Computed values

formula & space group & case & theory & remark & result \\
\hline
BaCuSn & No. 129 & (100) slab, d_slab = 9.4 Å & DFT-PBEsol & doubtful & density of states within about 0.2 eV of the Fermi level 0.646 states/eV per atom \\
YPt2Cu & No. 139 & - & DFT (LDA) & - & density of states within about 0.2 eV of the Fermi level 0.319 states/eV per atom; mean Fermi velocity 6.564 10⁵ m/s \\
LaPdGeN & No. 129 & - & DFT-HSE06 & - & density of states within about 0.2 eV of the Fermi level 0.315 states/eV per atom \\
marcasite-type nickel diselenide & No. 58 & (100) slab, d_slab = 12.1 Å & MS-PBEl & - & density of states within about 0.2 eV of the Fermi level 0.713 states/eV per atom \\
ZrPd2Au & I4/mmm & (100) surface, 8.1 Å film & SCAN+rVV10 & - & density of states within about 0.2 eV of the Fermi level 0.808 states/eV per atom \\
TiSbSe4 & No. 12 & 2D sheet, 2-layer slab & HSE06+D3(BJ) & - & density of states within about 0.2 eV of the Fermi level 0.286 states/eV per atom \\
Sc2HfIn & No. 123 & (110) slab, d_slab = 6.9 Å & DFT-HSE06 & - & density of states within about 0.2 eV of the Fermi level 0.872 states/eV per atom \\
NiAs-type aluminium phosphide & - & (10-10) slab, d_slab = 15.5 Å & DFT (LDA) & - & density of states within about 0.2 eV of the Fermi level 0.240 states/eV per atom \\
Sr2Bi3 & No. 52 & (001) slab, d_slab = 9.9 Å & HSEsol & - & density of states within about 0.2 eV of the Fermi level 0.378 states/eV per atom \\
SrCuGe & I41md & (110) surface, 6.1 Å film & r2SCAN+D3(BJ) & - & density of states within about 0.2 eV of the Fermi level 0.705 states/eV per atom \\
Ta4AuSiC2 & P-6m2 & (11-20) surface, 4.8 Å film & DFT-PBEsol & - & density of states within about 0.2 eV of the Fermi level 0.499 states/eV per atom \\
Mo2Sb3 & C2/m & (100) surface, 17.8 Å film & r2SCAN+SOC & - & density of states within about 0.2 eV of the Fermi level 0.423 states/eV per atom \\
ThCd2 & P6/mmm & (11-20) surface, 5.0 Å film & HISS & doubtful & density of states within about 0.2 eV of the Fermi level 0.889 states/eV per atom \\
Yb3AuIn3Ge2 & No. 189 & (10-10) slab, d_slab = 18.9 Å & DFT-PBEsol & - & density of states within about 0.2 eV of the Fermi level 2.721 states/eV per atom \\
YPt2Ga & - & (10-10) film, about 11 Å thick (on the ordered crystal's own axes), with Au for the outermost Pt & v2-sregTM & - & density of states within about 0.2 eV of the Fermi level 0.528 states/eV per atom \\
Ti2RuSi2 & - & (100)-oriented film, ca. 9 Å thick, in the ordered crystal's own setting, outermost Ti sites occupied by Ta & rev-vdW-DF2 & - & density of states within about 0.2 eV of the Fermi level 0.516 states/eV per atom \\
ScInAl & - & (11-20)-oriented film, thickness of about 14 Å, with substitution of the outermost Al by Cd & N12 & - & density of states within about 0.2 eV of the Fermi level 0.636 states/eV per atom \\
Fe2Pd8Ag & No. 12 & (100) slab, d_slab = 19.8 Å & DFT-r2SCAN & - & density of states within about 0.2 eV of the Fermi level 0.567 states/eV per atom; spin polarisation near the Fermi level -53.69 % \\
CoSn & - & (10-10)-oriented film, approximately 10 Å thick & DFT-HSE06 & - & density of states within about 0.2 eV of the Fermi level 0.488 states/eV per atom \\
YZnGa3 & No. 107 & - & DFT-HSE06 & - & density of states within about 0.2 eV of the Fermi level 0.178 states/eV per atom \\
Pd2AgSb & - & (110)-oriented film, ca. 9 Å thick, in the ordered crystal's own setting, outermost Ag sites occupied by Cu & DFT-r2SCAN & doubtful & density of states within about 0.2 eV of the Fermi level 0.482 states/eV per atom \\
CaScSe2 & - & (100) film, about 8 Å thick ({110} on the underlying cubic axes), with Ba for the outermost Ca & DFT-PBEsol & - & density of states within about 0.2 eV of the Fermi level 0.493 states/eV per atom \\
CaPt2AlGe & No. 129 & - & DFT-PBEsol & - & density of states within about 0.2 eV of the Fermi level 0.558 states/eV per atom \\
CaScCu2Ga2 & No. 164 & - & DFT-r2SCAN & - & density of states within about 0.2 eV of the Fermi level 0.427 states/eV per atom \\